DFT results

Compound	System	Theory	Remark	Initial-state O 1s binding-energy shift (relative to its element's mean in the defect-free film) [eV]	Initial-state O 1s binding-energy shift (relative to the same atom without the defect) [eV]
amorphous InGaZnO4 of low density (5.53 g/cm³)	O atom (bonded to 2 In and 1 Ga; 3.55 Å from the defect) at an O vacancy holding one H (charge +1; as H on metal; the missing O was bonded to 4 In; nearest metals In at 2.2 Å, In at 2.3 Å, In at 2.5 Å, In at 2.5 Å and Ga at 3.5 Å)	r2SCAN meta-GGA	not checked against measurements; a learned potential made the glass; without the cell's charged background, about 0.2 eV higher per unit of positive charge; with the core hole its sign may differ	0.50	0.11